First-principles data

| formula | symmetry | system | method | remark | result |
|---|---|---|---|---|---|
| Fe3 Mn1 Nb4 | Im-3m | - | LDA | - | electronic DOS in a window of about ±0.4 eV centered on the Fermi energy 1.015 states/eV per atom; DOS spin polarization near E_F 39.35 %; largest local spin magnetic moment μ_spin 1.053 μB |
| Cu2AlBSe4 | I-4 | Ni substituting for B, 1 in 4 | r2SCAN+rVV10 | - | ΔE_sub 0.04 eV |
| Be1 Mg1 P4 Pb2 | I-4 | - | HSE06 | - | incompressibility 64 GPa |
| Ir3 Pt1 Si4 Zr2 | P-4m2 | V_{Ir}⁰ (5-fold site), simulation box of 40 atoms | mBEEF | - | electronic DOS in a window of about ±0.4 eV centered on the Fermi energy 0.363 states/eV per atom |
| Bi2 I2 S1 Te1 | Pm | two-dimensional structure, 1 ML | HSE06+D3 | - | calculated E_g 2.04 eV |
| Al2 As3 Ga2 P1 | Pmm2 | - | WC | - | atomic volume 22.3 Å^3/atom |
| Cu4 La1 Si4 Y1 | Cmmm | - | HSE06 | - | calculated E_g 0.00 eV |
| Hf1 S6 Se4 Sn4 | P3m1 | V_{S}⁰ (site 3 of 6), simulation box of 45 atoms | rVV10 | - | calculated maximum gap around the Fermi energy 0.414 eV; calculated ε(lowest unoccupied) − ε(highest occupied) 0.414 eV |
| NaClF2 | R-3m | (10-10) surface, 7.5 Å film | HSE06 | - | calculated E_g 3.69 eV |
| Co5 Ni3 Ru2 | P3m1 | - | WC | - | electronic DOS in a window of about ±0.4 eV centered on the Fermi energy 1.210 states/eV per atom; DOS spin polarization near E_F -30.33 %; largest local spin magnetic moment μ_spin 1.746 μB |
| monoclinic NbTe2 | C2/m | - | HSE06 | - | electronic DOS in a window of about ±0.4 eV centered on the Fermi energy 0.341 states/eV per atom |
| Rh1 Sn4 | Ccce | (110)-oriented surface, film thickness 5.5 Å | MS-PBEl | - | electronic DOS in a window of about ±0.2 eV centered on the Fermi energy 0.480 states/eV per atom |
| Be1 Te2 Zn1 | P3m1 | - | PBEsol | - | atomic volume 24.9 Å^3/atom |
| Ni4 Ti3 | R-3 | Pt_{Ni} (8-fold site), 1 in every 16 substituted | r2SCAN | - | electronic DOS in a window of about ±0.4 eV centered on the Fermi energy 0.788 states/eV per atom |
| Au2 In1 Sb1 | R-3m | (11-20)-oriented surface, film thickness 10.4 Å | HSE06 | doubtful: the cell's symmetry or starting geometry may have kept it from a lower structure | E_vac − E_F 4.51 eV |
| CdZn3S2Se2 | Amm2 | As substituting for S (next to 2 Cd and 2 Zn), 25% As | TASK | doubtful: the moment doesn't fit the electron count, so bands are partly filled on this k-mesh | net spin magnetic moment per cell 0.841 μB; largest local spin magnetic moment μ_spin 0.207 μB |
| As2 Ga3 In1 P2 | Amm2 | V_{P}⁰ (next to 4 Ga), simulation box of 32 atoms | HSE06 | - | calculated ε(lowest unoccupied) − ε(highest occupied) 0.000 eV |
| BaRhBiO6 | P312 | neutral O vacancy, 27-atom cell, from the pure elements | MACE-MPA-0 (machine-learned potential) | - | formation enthalpy 1.24 eV |
| SrPd4Si2 | P42/mnm | neutral Pd interstitial, 28-atom cell | r2SCAN | - | electronic DOS in a window of about ±0.4 eV centered on the Fermi energy 0.367 states/eV per atom |
| B1 Ga1 N2 | Amm2 | - | HSE06 | - | orientationally averaged effective hole mass (harmonic average) 1.716 m0 |
| SrTiN2 | - | (100) film, about 10 Å thick, with Ge for the outermost Ti | r2SCAN | - | CBM depth below vacuum 2.95 eV |
| Au7 Ni1 | Fm-3m | Pt_{Au} (next to 10 Au and 2 Ni), 1 in every 28 substituted | WC | doubtful: it includes the strain energy of another functional's geometry | ΔE_sub 0.06 eV |
| Hf2Ti2Se5Te3 | Pm | sheet, 3 layers | LDA | - | electronic DOS in a window of about ±0.2 eV centered on the Fermi energy 0.322 states/eV per atom |
| Be2 Hf1 | P6/mmm | - | r2SCAN | - | ΔE_f -0.20 eV atom⁻¹ |